Computed values

When an In atom (bonded to 5 O; to 6 O without the defect; 2.19 Å from the defect) at an O vacancy (charge 0; the missing O was bonded to 3 In and 1 Zn; nearest metals In at 1.8 Å, Zn at 1.8 Å, In at 2.2 Å, In at 2.9 Å and Zn at 3.7 Å) in a-InGaZnO (In:Ga:Zn = 1:1:2) is calculated with r2SCAN (remark: such values missed their lab check, which had only other elements; a learned potential made the glass), the ¹¹⁵In quadrupole coupling C_Q (eQV_zz/h) is -244 MHz and the electric field gradient asymmetry parameter is 0.29.

We ran ωB97M-V//PBE0-D3(BJ) on the gas-phase reaction Pt(CO)3(SMe2) → Pt(CO)2(SMe2) + CO (remark: not checked against measurements) and found that its ΔH$_{diss}$(298 K) of the bond is 52.6 kJ mol⁻¹, its ΔG$_{r}$ at 298 K and 1 bar is 10 kJ mol⁻¹, its ΔG$_{r}$ at 500 K and 1 bar is -20 kJ mol⁻¹ and its ΔG$_{r}$ at 700 K and 1 bar is -50 kJ mol⁻¹.

We ran ωB97M-V//ωB97X-D3(BJ) on the gas-phase unimolecular decomposition of the GeF$_{2}$Cl$_{2}$ cation to GeFCl$_{2}$ + F⁺ (remark: not checked against measurements) and found that its reaction energy for dissociation at 0 K is 10.47 eV.

We ran transition-state theory on rev-vdW-DF2//r2SCAN+rVV10 on the reaction O-[C3H9Si]* + Hf(NMe2)4 → O-Hf(NMe2)3* + [C3H9Si]NMe2 (Hf(NMe2)4 = tetrakis(dimethylamido)hafnium) at a full inhibitor layer of (dimethylamino)trimethylsilane (bound by SiMe3(NMe2) + H* → SiC3H9* + C2H7N; 3.9 per nm²) on amorphous Ta2O5 with 4.7 OH per nm² (1.27 nm² cell, gas at 10 Pa) (remark: not checked against measurements; from a constrained structure, not a true saddle; one patch of a glass that a learned potential made; the slab has a lower form; with estimated vibrations) and found that its Arrhenius activation energy E$_{a}$ with the adsorbed state as initial state, T = 250 °C is 3.52 eV, its base-10 logarithm of the unimolecular rate constant from the adsorbed state in s⁻¹ at 250 °C is -25.4 and its decadic logarithm of the reaction probability per incident molecule at 250 °C is -39.7.

When interstitial Ta in HfZrO4 (P-1) (an ordered alloy, with the pure elements as reservoirs) is calculated with HSE06 (remark: a lower state may be missing; an unsure finite-size correction; a hybrid suits this metal reservoir poorly; not checked against measurements), the energy of formation for net charge +5 with the electron chemical potential at the VBM is -11.23 eV.

When the etch reaction ZnF2(s) + PMe3(g) → ZnF2(PMe3)(g) of bulk crystalline ZnF$_{2}$ (P42/mnm) is calculated with ωB97M-V//r2SCAN+rVV10 (remark: only r2SCAN+rVV10 has a lab check's verdict), the ΔE$_{rxn}$ per atom removed (overall reaction) is 1.73 eV.

When a C atom (in C2H2F3O2; bonded to H, 2 O and C) of reacted CF3COOH (turned into C2H2F3O2 (with H from the slab, on Si)) on Si$_{0.5}$Ge$_{0.5}$(100)(2×1) surface with one hydrogen atom bonded to each end of every dimer (coverage 0.82 per nm²) is calculated with r2SCAN ΔSCF on r2SCAN+rVV10 geometries (remark: one random arrangement of the alloy; other products may be lower), the C 1s binding energy (referenced to the vacuum level of the adsorbate-free surface, calibrated to one measured line) is 293.22 eV.

We ran ωB97X-D3(BJ) on gaseous CH (name: methylidyne) and found that its C-H internuclear distance is 1.124 angstrom.

When gaseous TaEtCl3⁻ (triplet, anion of: trichloro(ethyl)tantalum) is calculated with ωB97M-V//ωB97X-D3(BJ) (remark: the singlet is spin-contaminated, so the true gap may differ much; a ground state's spin is unsure), the singlet–triplet splitting ΔE$_{ST}$ (singlet minus triplet, no ZPE) is 0.12 eV.

When the reaction SiO(OH)(g) + e⁻ → SiO⁺(g) + OH⁻(g) + e⁻ is calculated with CCSD(T)//ωB97X-D3(BJ) (remark: not checked against measurements), the 0 K thermochemical limit for the reaction is 12.33 eV.

When one CH4 molecule in hydrogenated amorphous SiCN with 21 atomic percent hydrogen (simulated as Si$_{46}$N$_{32}$C$_{26}$H$_{28}$) (at one cell's lowest site, centred 1.74 Å from the nearest atom of the undisturbed glass, closest contact H to H 2.13 Å, at rest) is calculated with r2SCAN+rVV10 (remark: the glass is a bond-switching model; bonds of the glass change; for the intact gas, which may also react with the glass; counted from a lower form of the glass), the total Bader charge of the molecule is -0.02 e, the maximum intramolecular bond length d$_{max}$ is 1.095 angstrom, the maximum displacement d$_{max}$ of any glass atom is 3.23 angstrom and the ΔE$_{strain}$ of the amorphous host is 0.01 eV.

When the etch step (*O)3SiH + HCl(g) → (*O)2SiHCl + *OH (HCl breaking the Si-O back bond) on α-cristobalite SiO2(101) with 4.9 Si-H per nm² (1.63 nm² cell) is calculated with transition-state theory on RPBE//r2SCAN+rVV10 (remark: r2SCAN+rVV10 missed its lab check on barriers), the decadic logarithm of the barrier-crossing frequency per vacant site in s⁻¹ from the gas at 1 Torr and 25 °C is -22.4, the decadic logarithm of the barrier-crossing frequency per vacant site in s⁻¹ from the gas at 1 Torr and 250 °C is -11.8 and the decadic logarithm of the barrier-crossing frequency per vacant site in s⁻¹ from the gas at 1 Torr and 600 °C is -6.1.

When the gas-phase reaction SiMe3(NMe2) → SiMe3 + NMe2 is calculated with ωB97M-V//PBE0-D3(BJ) (remark: not checked against measurements), the ΔH$_{diss}$(298 K) of the bond is 403.3 kJ mol⁻¹, the ΔG$_{r}$ at 298 K and 1 bar is 348 kJ mol⁻¹, the ΔG$_{r}$ at 500 K and 1 bar is 310 kJ mol⁻¹ and the ΔG$_{r}$ at 700 K and 1 bar is 273 kJ mol⁻¹.

When a Zn atom (bonded to 4 O; 2.83 Å from the defect) at an O vacancy (charge +2; the missing O was bonded to 1 In, 1 Ga and 2 Zn; nearest metals Ga at 2.4 Å, In at 2.5 Å, Zn at 2.5 Å, Zn at 2.8 Å and Ga at 3.2 Å) in a-InGaZnO$_{4}$ (low density, 5.53 g/cc) is calculated with LAK on r2SCAN geometries (remark: such values missed their lab check; a learned potential made the glass), the nuclear quadrupole coupling constant C_Q of ⁶⁷Zn is -26.3 MHz.

We ran ωB97M-V//PBE0-D3(BJ) on gaseous V(nPr)4 and found that its spin multiplicity 2S+1 of the electronic ground state is 2.

We ran r2SCAN on the midpoint of the γ-line for 1/6[11$\bar{2}$] slip on (111) in a disordered fcc Cu$_{0.917}$Ni$_{0.083}$ solid solution (without segregation) (remark: rough) and found that its rigid-body expansion along the fault-plane normal is 0.06 angstrom.

We ran transition-state theory on rev-vdW-DF2//r2SCAN+rVV10 on the reaction WF6 → WF5* + F* on amorphous Al2O3 with 7.2 OH per nm² (1.11 nm² cell, gas at 10 Pa) (remark: this method missed its lab check on sticking probabilities; a higher saddle may lie on the way; includes a surface proton's move; one patch of a glass that a learned potential made; other bonds change too; the saddle may be that of another motion; the slab has a lower form) and found that its base-10 logarithm of the unimolecular rate constant from the adsorbed state in s⁻¹ at 250 °C is 10.4.

We ran r2SCAN on HSE06 geometries on Pt replacing Si in β-Si$_{3}$N$_{4}$ (charge +1, spin 1/2, about Cs symmetry, nucleus: N with 2 Si at 1.72 to 1.74 Å and 1 Pt at 1.96 Å, 1.96 Å from the atom with the most spin, mean of 2 alike) and found that its ¹⁴N nuclear quadrupole coupling constant is 3.57 MHz and its Voronoi spin population of the atom is 0.134 electrons.

When interstitial Cl in amorphous In-Ga-Zn-O with an In:Ga:Zn atomic ratio of 2:3:1 (at a site where it rests at charge -1 as a chloride ion, with Cl bonded to In at 2.45 Å, Ga at 2.68 Å, In at 2.89 Å, Fermi level at the conduction band minimum, against ½Cl2) is calculated with DD-PBE0 (remark: a learned potential made the glass; not checked against measurements; one site in one model; includes a lasting rearrangement of the glass), the E$_{f}$ (q = -1) is -0.65 eV.

We ran rev-vdW-DF2 on solid Mo(C11H19N2)2(NtBu)2 (C11H19N2 has SMILES CC(C)(C)c1cc(C(C)(C)C)[n-]n1) (molecular crystal, space group P21/c, 4 formula units per primitive cell) (remark: this method missed its lab check on differences between like compounds; this functional's sublimation energies depend on the pseudopotentials) and found that its static energy of sublimation ΔE$_{sub}$, phonons and molecular vibrations excluded is 152.7 kJ mol⁻¹, its heat of sublimation at 298 K (approximated as static energy − 2RT) is 147.7 kJ mol⁻¹, its energy cost of breaking up the lattice into free molecules without geometry relaxation is 158.1 kJ mol⁻¹ and its energy of the gas-phase optimised molecule relative to the isolated molecule in its crystal conformation is -5.4 kJ mol⁻¹.

We ran harmonic transition-state theory on rev-vdW-DF2 on the reaction RuCp(CO)* → Ru(Cp)* + CO* on Ru(10-15) (remark: this method missed its lab check on barriers) and found that its log10 k$_{fwd}$ (s⁻¹) at 200 °C is 10.2, its log10 k$_{fwd}$ (s⁻¹) at 300 °C is 10.8, its log10 k$_{fwd}$ (s⁻¹) at 400 °C is 11.1 and its log10 of the backward rate constant in site⁻¹ s⁻¹ at 300 °C and unit coverages is 9.5.

We ran LAK on r2SCAN geometries on a Zn atom (bonded to 4 O; 3.66 Å from the defect) at interstitial H (charge -1; as a hydroxyl; nearest metals Ga at 2.4 Å, In at 2.6 Å, In at 2.7 Å, Zn at 3.3 Å and In at 3.6 Å) in a-InGaZnO (In:Ga:Zn = 3:1:2) (remark: such values missed their lab check; a learned potential made the glass; it may ionize in a larger cell; metals trap two of the electrons, and in HSE06 such forms are almost never as stable as charge +1) and found that its nuclear quadrupole coupling constant C_Q of ⁶⁷Zn is 24.5 MHz.

We ran rev-vdW-DF2 on atomic Al on the Al-terminated Al$_{3}$Ta(110) surface (1.4 nm² cell) (remark: lies above a mixture of thinner and denser layers in rev-vdW-DF2) and found that its surface work function at 8.6 adsorbates/nm² is 4.25 eV, its mean net charge per adsorbate from Bader analysis, coverage 8.6 per nm² is 0.02 e, its surface work function at 10.8 adsorbates/nm² is 4.26 eV, its mean net charge per adsorbate from Bader analysis, coverage 10.8 per nm² is 0.03 e, its surface work function at 12.9 adsorbates/nm² is 4.31 eV and its surface work function at 15.1 adsorbates/nm² is 4.32 eV.

We ran ωB97M-V//PBE0-D3(BJ) on the gas-phase reaction In(vinyl)3 → InH(vinyl)2 + C2H2 (remark: not checked against measurements) and found that its ΔH‡_298K for a single step is 223.0 kJ mol⁻¹, its ΔG‡ (298 K, 1 bar), one step is 218 kJ mol⁻¹, its ΔG‡ (500 K, 1 bar), one step is 213 kJ mol⁻¹ and its ΔG‡ (700 K, 1 bar), one step is 207 kJ mol⁻¹.

When a surface Hf atom (bonded to 6 O, and to Cl of the adsorbate; 1.4 Å below the adsorbate-free surface's top heavy atom; one of 3 alike) beside intact adsorbed TiCl4 on bare monoclinic HfO2(-111) (coverage 0.76 per nm²) is calculated with HSE06 ΔSCF on r2SCAN+rVV10 geometries (remark: its lab check passed, but had no case like this; its calibration, in a metal, may not carry over; less sure for a transition metal in a compound), the Hf 4f7/2 binding energy (referenced to the vacuum level of the adsorbate-free surface, calibrated to one measured line) is 21.70 eV.

When the gas-phase abstraction Ir(MeCp)(cod) + H → Ir(cyclo[CH2CH2CHCHCH2CHCHCH])(MeCp) + H2 (cod: 1,5-cyclooctadiene) is calculated with PW6B95-D3(BJ)//ωB97X-D3(BJ) (remark: the same calculation in ωB97M-V missed its lab check on activation energies), the 298 K activation enthalpy for the doublet channel measured from the separated-reactant asymptote is 4.5 kJ mol⁻¹.

We ran PBE0-D3(BJ) on the gas-phase reaction Mg(acnac)2 → Mg(acnac) + acnac (acnac: 4-methylamino-3-penten-2-onato) and found that its Mg-N bond distance to the departing ligand in the reactant complex is 2.045 angstrom, its Mg-O bond distance to the departing ligand in the reactant complex is 1.925 angstrom, its overall Wiberg-Mayer bond order between the leaving ligand and the rest of the complex is 0.34, its Q$_{Bader}$(L), L = leaving ligand, reactant geometry is -0.87 e and its electronic dissociation energy to unrelaxed fragments is 537 kJ mol⁻¹.

When BO adsorbed on Al-terminated γ-TiAl(110) is calculated with rev-vdW-DF2, the net adsorbate charge (Bader partitioning of the electron density) is -1.74 e, the adsorption-induced work function shift Δφ for a surface area of 1.37 nm² per adsorbate is 0.16 eV and the maximum harmonic vibrational wavenumber of the adsorbate is 1299 cm⁻¹.

We ran r2SCAN on grain-boundary Cu in bcc Mo, S3 (112)[1$\bar{1}$0] symmetric tilt boundary (one solute atom per 0.73 nm²) (remark: not checked against measurements) and found that its solute segregation energy at the fracture surface, lowest-energy site of both surfaces, relative to a substitutional site in bulk Mo (negative means attraction to the surface) is -1.14 eV.

When interstitial Pt in ZrO2 (P42/nmc) is calculated with HSE06 (remark: a further charge may be stable; a lower state may be missing; this method missed its lab check), the highest thermodynamically stable charge state is 5 e and the lowest stable defect charge state is 0.00 e.

We ran transition-state theory on PBE0-D3(BJ) on the gas-phase reaction ZrCp2Me2 + HF → ZrCp2MeF + CH4 (remark: not checked against measurements; the reactants first form a complex; the barrier from the reactants' complex may be much higher) and found that its base-10 logarithm of the per-molecule reaction rate in s⁻¹ at 200 °C and p(co-reactant) = 100 Pa is 3.2, its base-10 logarithm of the per-molecule reaction rate in s⁻¹ at 300 °C and p(co-reactant) = 100 Pa is 3.0 and its base-10 logarithm of the per-molecule reaction rate in s⁻¹ at 400 °C and p(co-reactant) = 100 Pa is 2.9.

We ran transition-state theory on optB88-vdW//r2SCAN+rVV10 on the reaction Hf(NMe2)4 → Hf(NMe2)3* + NMe2* (Hf(NMe2)4 = tetrakis(dimethylamido)hafnium) at a full inhibitor layer of pyrrole (bound by pyrrole → C4H4N* + ½ H2; 4.7 per nm²), less one molecule per cell, on clean (110) facet of W (1.48 nm² cell, gas at 10 Pa) (remark: not checked against measurements; with estimated vibrations) and found that its base-10 logarithm of the unimolecular rate constant from the adsorbed state in s⁻¹ at 250 °C is -11.0.